DFT results

With WC, we obtain for Mg$_5$ZnO$_6$ (R32) (-0.5% equibiaxial strain in (0001)) a calculated VBM–CBM gap of 2.69 eV. Calculations on ordered SnGe$_{1.5}$Si$_{0.5}$N$_4$ (R3m) (-1.5% uniaxial strain parallel to [0001]) with PBEsol yield an elastic strain energy of 3.134 meV atom⁻¹ and a uniaxial stress σ (positive in tension) of -6.234 GPa.